Simulation summary

formula; space group; case; functional; remark; result
TaWO4; No. 8; 2D sheet, 1 layer; r²SCAN+D3(BJ); -; DOS within ~0.2 eV of E_F 0.324 states/eV per atom
Sc3SiSe2; C2/c; (010) surface, 5.7 Å film; PBEsol; -; DOS within ~0.2 eV of E_F 0.585 states/eV per atom
O'3-NaNiO2(100) surface; No. 12; 7.5 Å film; LDA; -; "DOS within ~0.2 eV of E_F 0.307 states/eV per atom; spin polarization near the Fermi level -35.78 %; largest on-site spin moment 0.724 μ_B"
Sc6PtSe2(10-10) surface; No. 189; 19.4 Å film; PBEsol; -; DOS within ~0.2 eV of E_F 1.142 states/eV per atom
Sc4Pd2Ag(0001) surface; No. 166; 22.2 Å film; PBEsol; -; DOS within ~0.2 eV of E_F 0.969 states/eV per atom
Mg5Zn4; I4/mmm; (100) surface, 17.5 Å film; HSE06; -; DOS within ~0.2 eV of E_F 0.342 states/eV per atom
AuSnSb; P213; (001) surface, 10.0 Å film; PBEsol; -; DOS within ~0.2 eV of E_F 0.341 states/eV per atom
LaAgZn2; Fm-3m; (110) surface, 4.8 Å film; r2SCAN; -; DOS within ~0.2 eV of E_F 0.550 states/eV per atom
Ga3BNAs3; No. 8; -; PBEsol; -; DOS within ~0.2 eV of E_F 0.108 states/eV per atom
Ti2Al(10-10) surface; No. 189; 17.3 Å film; PBEsol; -; DOS within ~0.2 eV of E_F 0.798 states/eV per atom
ScCo2ZnGe2; P-3m1; -; r²SCAN-L; -; DOS within ~0.2 eV of E_F 0.599 states/eV per atom
TiPdGe(11-20) surface; No. 186; 6.3 Å film; PBEsol; -; DOS within ~0.2 eV of E_F 1.060 states/eV per atom
Mn3Fe4; No. 12; -; HISS; -; "DOS within ~0.2 eV of E_F 0.294 states/eV per atom; spin polarization near the Fermi level -40.74 %; largest on-site spin moment 3.749 μ_B"
Ta4Rh5; I4/mmm; (100) surface, 12.6 Å film; r²SCAN+SOC; -; DOS within ~0.2 eV of E_F 0.759 states/eV per atom
Pd3Ni(100) surface; No. 139; 5.7 Å film; PBEsol; -; "DOS within ~0.2 eV of E_F 1.678 states/eV per atom; spin polarization near the Fermi level -59.43 %; largest on-site spin moment 0.992 μ_B"
Y2SbTe(110) surface; No. 123; 15.3 Å film; LDA; doubtful; DOS within ~0.2 eV of E_F 0.433 states/eV per atom
Fe3In; No. 194; -; WC; -; "DOS within ~0.2 eV of E_F 0.639 states/eV per atom; spin polarization near the Fermi level -45.27 %; largest on-site spin moment 2.271 μ_B"
SrVCoP2; I-4m2; (100) surface, 7.6 Å film; PBEsol; -; "DOS within ~0.2 eV of E_F 0.659 states/eV per atom; spin polarization near the Fermi level 30.25 %; largest on-site spin moment 1.143 μ_B"
MAX-phase V2GaC; -; -; MS1; -; DOS within ~0.2 eV of E_F 0.578 states/eV per atom
PtNi4CuAl4(010) surface; No. 38; 3.8 Å film; HSE06; -; DOS within ~0.2 eV of E_F 0.396 states/eV per atom
V6Au; -; (10-10) film, about 10 Å thick ({541} on the underlying cubic axes); BEEF-vdW; -; DOS within ~0.2 eV of E_F 1.188 states/eV per atom
Rh2Co5Ni(11-20) surface; No. 160; 5.1 Å film; r2SCAN; -; "DOS within ~0.2 eV of E_F 0.873 states/eV per atom; spin polarization near the Fermi level -59.69 %; largest on-site spin moment 2.139 μ_B"
AgSn2Sb; No. 166; -; SCAN+rVV10; -; "DOS within ~0.2 eV of E_F 0.417 states/eV per atom; avg. Fermi velocity v_F 9.736 10⁵ m/s"
Pt6Ga8Ge(0001) surface; No. 148; 10.5 Å film; r²SCAN+SOC; doubtful; DOS within ~0.2 eV of E_F 0.282 states/eV per atom
Ba5AgZn4(110) surface; No. 123; 5.7 Å film; PBEsol; -; DOS within ~0.2 eV of E_F 1.143 states/eV per atom
Pt2Au3Ag2(001) surface; No. 12; 17.0 Å film; HSE03; -; DOS within ~0.2 eV of E_F 0.330 states/eV per atom
Ag2CuAl2; No. 44; -; PBEsol; -; "DOS within ~0.2 eV of E_F 0.297 states/eV per atom; Hill-averaged shear modulus G_H 34.88 GPa; E_Hill 95.01 GPa; VRH Poisson's ratio 0.362; v_L (polycrystal) 4.694 km/s; polycrystalline transverse sound velocity 2.183 km/s"
BaMgAg(100) surface; No. 139; 11.8 Å film; r2SCAN; -; DOS within ~0.2 eV of E_F 0.695 states/eV per atom
Sc2MoGa5; No. 107; -; HSE06; -; DOS within ~0.2 eV of E_F 0.349 states/eV per atom
Ba2Sr8Mg; C2/m; (110) surface, 18.2 Å film; r2SCAN; -; DOS within ~0.2 eV of E_F 1.351 states/eV per atom
BaAuZn2Si(100) surface; No. 107; 6.6 Å film; TASK; -; DOS within ~0.2 eV of E_F 0.426 states/eV per atom
ScTi3In3(10-11) surface; No. 176; 7.8 Å film; SG4; -; DOS within ~0.2 eV of E_F 1.177 states/eV per atom